LiGe2N3 (Cmc21, No. 36)
functional: r2SCAN+rVV10
formation energy: -0.51 eV per atom

Cu2Pd3Se4 (P21/c)
functional: r2SCAN
net magnetic moment: 0.00 μB per atom